Simulation summary

Task: estimate the RPBE ΔSCF on r2SCAN+rVV10 geometries result for a surface Co atom (bonded to 9 Co, and to 2 C of the adsorbate; 0.2 Å above the adsorbate-free surface's top heavy atom) beside the adsorbed product of the step ZnEt2 → ZnEt* + Et* on bare Co(0001) (coverage 1.19 per nm²) (remark: its lab check passed, but had no case like this; the product may have lower forms; about the mean of a spin-split line).
Answer: Co 2p3/2 relative binding energy (substrate line set to zero) -0.12 eV